{"compound": "BaYAgO₃", "space_group": "P2₁/m, monoclinic", "system": "(101̄) slab, O-terminated, with YO beneath, from the bulk band edges", "method": "DFT-r2SCAN", "ionization energy [eV]": 4.21}
{"compound": "Ca₅Sb₂As₂", "space_group": "Cmce, orthorhombic", "system": "(001) slab, terminated by 2 Ca, with Sb beneath, from the bulk band edges", "method": "DFT-HSE06", "ionization energy [eV]": 3.09}